Simulation summary

r2SCAN run on SrZn (space group P6_3/mmc) finished: share of sunlight that a flat surface absorbs = 45 %, plasmonic quality −ε1/ε2 at 555 nm = 0.00, reflectance at 555 nm = 51 %, transmittance of daylight through a film 10 nm thick = 39 %, contrast of the reflectance between polarisations at 555 nm = 34 points, ratio of the second-greatest to the greatest of the three principal plasma energies = 0.37
r2SCAN run on Ti2CdC MAX phase finished: share of sunlight that a flat surface absorbs = 48 %, plasmonic quality −ε1/ε2 at 633 nm = 0.00, reflectance at 633 nm = 47 %, contrast of the reflectance between polarisations at 633 nm = 2 points, ratio of the second-greatest to the greatest of the three principal plasma energies = 1, transmittance of daylight through a film 10 nm thick = 34 %
r2SCAN run on Ca3Zn2 (space group P4/mbm) finished: share of sunlight that a flat surface absorbs = 23 %, plasmonic quality −ε1/ε2 at 633 nm = 1.57, reflectance at 633 nm = 76 %, transmittance of daylight through a film 10 nm thick = 48 %
r2SCAN run on BaRuP (space group P4/nmm) finished: share of sunlight that a flat surface absorbs = 58 %, plasmonic quality −ε1/ε2 at 633 nm = 0.00, reflectance at 633 nm = 40 %, transmittance of daylight through a film 10 nm thick = 45 %
r2SCAN+rVV10 run on Os2B3 (space group P6_3/mmc) finished: share of sunlight that a flat surface absorbs = 52 %, plasmonic quality −ε1/ε2 at 633 nm = 0.00, reflectance at 633 nm = 37 %, transmittance of daylight through a film 10 nm thick = 37 %, contrast of the reflectance between polarisations at 633 nm = 10 points, ratio of the second-greatest to the greatest of the three principal plasma energies = 1
r2SCAN+rVV10 run on Na2InPb (space group P4/mmm) finished: share of sunlight that a flat surface absorbs = 21 %, plasmonic quality −ε1/ε2 at 633 nm = 4.34, reflectance at 633 nm = 68 %, transmittance of daylight through a film 10 nm thick = 56 %, contrast of the reflectance between polarisations at 633 nm = 79 points
r2SCAN+rVV10 run on Y4HgTe3 (space group Cmmm) finished: share of sunlight that a flat surface absorbs = 57 %, plasmonic quality −ε1/ε2 at 800 nm = 0.00
r2SCAN run on CaPtSi (space group Pnma) finished: share of sunlight that a flat surface absorbs = 41 %, plasmonic quality −ε1/ε2 at 633 nm = 0.57, reflectance at 633 nm = 58 %, transmittance of daylight through a film 10 nm thick = 45 %